{"compound": "hexagonal B2Ti", "space_group": "#191", "system": "structure type AlB2, shear plane (0001), shear direction [2-1-10], other σij = 0", "method": "r²SCAN", "true shear stress τ at γ = 21% [GPa]": 42.4, "true shear stress τ at γ = 24.5% [GPa]": 45.2, "true shear stress τ at γ = 28% [GPa]": 46.6, "true shear stress τ at γ = 31.5% [GPa]": 46.5, "true shear stress τ at γ = 35% [GPa]": 45.7, "true shear stress τ at γ = 38.5% [GPa]": 43.9}